freestanding HfO2 membrane with (101) faces and 8 cation layers, derived from the polar oIII polymorph (Pca2_1), polar axis: c, cell area: 36 Å², HCl uptake: 3 per face per cell, face labels: as-cut polarization by LDA on r²SCAN+rVV10 geometries (remark: not checked against measurements) => polymorph energy of the bulk from which the slab was cut, measured from the monoclinic (P21/c) bulk 48.6 meV per cation
freestanding ZrO2 membrane with (101) faces and 6 cation layers, derived from the polar oIII polymorph (Pca2_1), c as the polar axis, unpassivated by PBEsol on r²SCAN+rVV10 geometries (remark: not checked against measurements) => polymorph energy of the bulk from which the slab was cut, measured from the monoclinic (P21/c) bulk 52.3 meV per cation
a free-standing (110) film of 8 cation layers cut from tetragonal (P42/nmc) Hf0.5Zr0.5O2, indexed on a 3.6 × 3.6 × 5.2 Å cell, Hf and Zr in alternate planes, bare by HSE06 on r²SCAN+rVV10 geometries (remark: not checked against measurements) => polymorph energy of the bulk from which the slab was cut, measured from the monoclinic (P21/c) bulk 124.8 meV per cation